{"compound": "PbSnO3", "space_group": "R-3", "system": "(11-20) surface, 10.9 Å film", "method": "DFT-PBEsol", "E_surf [J m⁻²]": 0.7}
{"compound": "tetragonal IrRuLaP2", "space_group": "P4/nmm, #129", "method": "PET-OMAD-S (machine-learned potential)", "atomic volume [Å3/atom]": 17}
{"compound": "tetragonal Pd8Fe(100) surface", "space_group": "I4/mmm, #139", "system": "8.2 Å thin film", "method": "DFT-PBEsol", "workfunction [eV]": 4.8}
{"compound": "monoclinic ordered InP0.5Sb0.5(001) surface", "space_group": "P21/m, #11", "system": "10.8 Å thin film", "method": "DFT-r2SCAN", "workfunction [eV]": 4.1}
{"compound": "tetragonal NiPdFe(100) surface", "space_group": "I4mm, #107", "system": "6.5 Å thin film", "method": "PET-OMat-S (machine-learned potential)", "E_surf [J m⁻²]": 2.0}
{"compound": "LaAu10Ag2", "space_group": "P-1", "system": "neutral La interstitial, 26-atom cell", "method": "DFT-PBEsol", "electronic DOS in a window of about ±0.4 eV centered on the Fermi energy [states/eV per atom]": 0.359}
{"compound": "Pt2CuAl3", "space_group": "P4/mmm", "method": "DFT-PBEsol", "theoretical E_gap [eV]": 0.0}
{"compound": "triclinic Pd8PtAs2", "space_group": "P-1, #2", "system": "neutral vacant arsenic site (VAs), supercell of 33 atoms", "method": "DFT-r2SCAN", "electronic DOS in a window of about ±0.4 eV centered on the Fermi energy [states/eV per atom]": 0.717}
{"compound": "Sc3CAs", "space_group": "Cmcm", "system": "(100) surface, 5.3 Å film", "method": "DFT-r2SCAN", "⟨dNN⟩ [Å]": 2.313, "film thickness (nucleus to nucleus) [Å]": 4.259, "minimum interatomic distance [Å]": 2.170}
{"compound": "trigonal Rh2SrO6", "space_group": "P-31m, #162", "system": "neutral strontium self-interstitial (Sr(i)), supercell of 27 atoms", "method": "HISS", "total spin magnetic moment of the cell [μB]": 10, "largest on-site spin moment [μB]": 0.998}
{"compound": "cubic IrCaP(001) surface", "space_group": "P213, #198", "system": "6.1 Å thin film", "method": "DFT-HSE06", "workfunction [eV]": 3.7}
{"compound": "α-ruthenium triiodide", "space_group": "R-3, #148", "system": "2D sheet, 1L", "method": "TM", "workfunction [eV]": 5.3}
{"compound": "trigonal GaFeCsF6(11-20) surface", "space_group": "P312, #149", "system": "8.1 Å thin film", "method": "DFT-HSE06", "E_surf [J m⁻²]": 0.3}
{"compound": "tetragonal BiSc4Sb2", "space_group": "I-42d, #122", "system": "neutral vacant bismuth site (VBi), 28-atom supercell, referenced to the pure elements", "method": "DFT-r2SCAN", "defect formation enthalpy ΔHf [eV]": 3.2}
{"compound": "orthorhombic Pt2MoSiGe2", "space_group": "Pmc21, #26", "method": "DFT-HSE06", "theoretical E_gap [eV]": 0.0}
{"compound": "tetragonal ZnHg2STe2(100) surface", "space_group": "I-4m2, #119", "system": "10.9 Å thin film", "method": "mBEEF", "theoretical E_gap [eV]": 0.7}
{"compound": "monoclinic Ga6NP2As3", "space_group": "Pm, #6", "system": "substitutional oxygen impurity at the nitrogen site (ON), 1 in every 4 substituted", "method": "DFT-HSE06", "theoretical largest energy gap near the Fermi level [eV]": 0.212, "theoretical energy of the lowest unoccupied state relative to the highest occupied state [eV]": 0.000}
{"compound": "triclinic MoTi5(001) surface", "space_group": "P-1, #2", "system": "13.2 Å thin film", "method": "r2SCAN+SOC", "workfunction [eV]": 4.3}
{"compound": "Y2Cu3GaGe4", "space_group": "C222", "system": "Ag substituting for Cu (4-fold site), 1 in 9", "method": "DFT-r2SCAN", "ΔE_sub [eV]": 0.4}
{"compound": "cubic In2Au", "space_group": "Fm-3m, #225", "system": "substitutional yttrium impurity at the gold site (YAu), 1 in every 8 substituted", "method": "DFT-r2SCAN", "ΔE_sub [eV]": 1.4}
{"compound": "tetragonal CoRuCaSi2", "space_group": "I-4m2, #119", "system": "neutral vacant calcium site (VCa), supercell of 25 atoms", "method": "r2SCAN+rVV10", "electronic DOS in a window of about ±0.4 eV centered on the Fermi energy [states/eV per atom]": 0.468}
{"compound": "TlI3", "space_group": "Pnma", "system": "(001) surface, 4.8 Å film", "method": "DFT-r2SCAN", "IP [eV]": 6.3}
{"compound": "Ru5Rh", "space_group": "Cm", "system": "(010) surface, 8.1 Å film", "method": "SOGGA", "remark": "doubtful: it includes the strain energy of another functional's geometry", "E_surf [J m⁻²]": 3.9}
{"compound": "RbCuH2", "space_group": "Fd-3m", "method": "DFT-r2SCAN", "electron effective mass m* [m₀]": 0.24}